First-principles data

* Fm-3m Cu(100) on P2/c ScTaO4(110): r²SCAN+rVV10 shortest distance across 2.08 Å, interface dipole 0.517 eV
* cubic MgAl2O4(111) with a hexagonal Re(0001) overlayer: r²SCAN+rVV10 (remark: this method failed a lab check: work of separation) work of separation 2.67 J/m²
* HfO2(010) (Pbca) contacted by hexagonal Ti5Si3(10-10): r²SCAN+rVV10 with HSE06 band edges (remark: this method failed a lab check: a barrier's change between two metals on one substrate) electron barrier 0.943 eV, hole barrier 5.07 eV
* tetragonal FePt(001) with an α-Pt2Si(112) overlayer: r²SCAN+rVV10 work of separation 3.99 J/m², shortest distance across 2.28 Å, contact potential 0.766 eV
* CaFI on MoS2: r²SCAN+rVV10 with HSE06 band edges (remark: this method failed a lab check: barrier for holes) hole barrier from the lower sheet into the upper 0.795 eV
* 1L-WTeSe/1L-WSe2: r²SCAN+rVV10 with HSE06 band edges electron barrier from the lower sheet into the upper -0.371 eV
* 1L-In2Se3-oct/1L-GeH: r²SCAN+rVV10 with HSE06 band edges (remark: unreliable, as it has next to no gap) electron barrier from the lower sheet into the upper -1.74 eV
* tetragonal Rb2CaH4(001) with a bcc Na(100) overlayer: r²SCAN+rVV10 shortest distance across 2.27 Å, interface dipole 1.54 eV
* Sn(100)/LaInO3(100) stack: r²SCAN+rVV10 with HSE06 band edges electron barrier 1.35 eV
* cubic TiPtSn(110) with a cubic LaSe(100) overlayer, coincidence cell 2: r²SCAN+rVV10 (remark: this method failed a lab check: work of separation) work of separation 1.89 J/m²
* Pm-3m PdCu3(110) on F-43m CdTe(110): r²SCAN+rVV10 shortest distance across 2.62 Å, interface dipole 0.0853 eV
* 1L-W0.25Mo0.75Te2/1L-HfSe2: r²SCAN+rVV10 with HSE06 band edges (remark: this method failed a lab check: barrier for holes) hole barrier from the lower sheet into the upper -0.797 eV
* tetragonal BaTiO3(210) with a rhombohedral KSmS2(10-14) overlayer, coincidence cell 3: r²SCAN+rVV10 work of separation 0.890 J/m², shortest distance across 2.30 Å, interface dipole 0.457 eV
* tetragonal Ba3TiS5(001) with a rhombohedral CuRhO2(01-12) overlayer: r²SCAN+rVV10 work of separation 1.11 J/m², shortest distance across 2.39 Å, interface dipole -0.486 eV
* 1L-PtSeS/1L-ZrSeS: HSE06 with r²SCAN's spin-orbit shift calculated lower sheet's gap 1.38 eV, calculated upper sheet's gap 2.11 eV
* P21 HfZrO4(102) [ferroelectric hafnia (210)] on I-42d CuGaS2(101): r²SCAN+rVV10 work of separation 1.02 J/m², shortest distance across 1.92 Å, interface dipole -1.47 eV
* hexagonal AgCoO2(10-10) with a fcc Pt(110) overlayer, coincidence cell 2: r²SCAN+rVV10 shortest distance across 2.03 Å, interface dipole 0.713 eV
* CoNb/ZrO2: DFT-r2SCAN (remark: a learned potential made the glass) work function of the parted electrode 3.92 eV, unrelaxed work of separation 3.00 J/m²
* Im-3m Na(110) on P63/mmc Ho(10-10), fit 3: r²SCAN+rVV10 work of separation 0.934 J/m², shortest distance across 3.43 Å, contact potential -0.567 eV
* Ge0.625Si0.375/Sn0.125Si0.875 heterojunction, strained to Ge0.625Si0.375 (001): HSE06 + SOC electron barrier from the first layer into the second -0.278 eV, hole barrier from the first layer into the second 0.170 eV, calculated first layer's gap 0.938 eV, calculated second layer's gap 0.830 eV
* rhombohedral Bi2GeTe4(0001) with a δ-Ni2Si(101) overlayer: r²SCAN+rVV10 (remark: this method failed a lab check: work of separation) work of separation 1.16 J/m²
* single-layer MoSSe (Se side down) on a Tl(0001) electrode: r²SCAN+rVV10 unrelaxed work of separation 0.462 J/m², spacing 3.19 Å, work function of the contact 3.56 eV, change of vacuum level on adding the sheet 1.27 eV
* monoclinic ZrO2(110) with a trigonal NiTe2(0001) overlayer: r²SCAN+rVV10 shortest distance across 3.01 Å, interface dipole -0.0498 eV
* orthorhombic SrZnO2(001) with a cubic C(111) overlayer: r²SCAN+rVV10 shortest distance across 1.38 Å
* Ga0.75In0.25As/Al0.1875Ga0.8125As0.125P0.875 heterojunction, strained to GaAs (001): HSE06 + SOC electron barrier from the first layer into the second 0.285 eV, hole barrier from the first layer into the second 0.458 eV, calculated first layer's gap 0.950 eV, calculated second layer's gap 1.69 eV
* Fm-3m LuN(100) on P42/mnm SnO2(110): r²SCAN+rVV10 with HSE06 band edges valence offset (film less substrate) 3.42 eV, conduction offset (film less substrate) 1.63 eV
* orthorhombic SrSnO3(010) with a fcc Cu(100) overlayer: r²SCAN+rVV10 (remark: this method failed a lab check: work of separation) work of separation 1.74 J/m²
* P6/mmm YCu5(10-10) on C2/m Ni3Sn4(100): r²SCAN+rVV10 shortest distance across 2.42 Å
* 1L-SnSe2/1L-Bi2Se3: r²SCAN+rVV10 binding energy 13.2 meV/Å², spacing 3.45 Å, interface dipole -0.00683 eV
* R-3 La4Ti3O12(10-14) on I4/mmm BaO2(001): r²SCAN+rVV10 with HSE06 band edges valence offset (film less substrate) -0.462 eV, conduction offset (film less substrate) 0.176 eV
* tetragonal Cu2ZnGeSe4(001)/cubic PtP2(100) heterointerface: r²SCAN+rVV10 with HSE06 band edges valence offset (film less substrate) 0.527 eV, conduction offset (film less substrate) -0.435 eV
* YSi/CdS(0001) Schottky junction: r²SCAN with HSE06 band edges (remark: this method failed a lab check: a barrier's change between two contacts on one III–V crystal; this method failed a lab check: a barrier's change between two nitrides or other such compounds on Si or Ge) electron barrier -0.173 eV, hole barrier 2.34 eV